With HSE06 ΔSCF on r²SCAN+rVV10 geometries, we obtain for an In atom (bonded to 2 O of the surface) of intact adsorbed InCp on am-InGaZnO₄ with a surface OH concentration of 6.9 per nm² (surface concentration Γ = 0.86 nm⁻²) (remark: its lab check passed, but had no case like this; one small patch, and a learned potential made the glass; the surface is metastable, as it has a lower form; partly dissociated, with a bond stretched by over 18%) an In 3d5/2 BE shift from the substrate signal of 0.54 eV.